With transition-state theory on r2SCAN+rVV10 (no better than guessing on published processes), we obtain for the initial uptake of tricarbonyl(trimethylenemethane)ruthenium with no inhibitor on bare C54-TiSi2(001) versus amorphous SiO2 with 4.1 OH per nm² (precursor at 10 Pa) (remark: this method missed its lab check on sticking probabilities; first steps on ideal surfaces, not a film's selectivity; one patch of a glass that a learned potential made; the limits are for a further step that takes 1 s or no time; the reference surface relaxed to a lower form; the slab has a lower form; this approach missed its lab check on selectivity; uptake on TiSi2(001) may be too high) a lower limit of lg(r_TiSi2(001)/r_SiO2) at 250 °C of 7.3, a lower limit of lg(r_TiSi2(001)/r_SiO2) at 350 °C of 7.0, a log10 of the TiSi2(001)/SiO2 uptake rate ratio, upper limit, at 250 °C of 8.8 and a log10 of the TiSi2(001)/SiO2 uptake rate ratio, upper limit, at 350 °C of 10.3.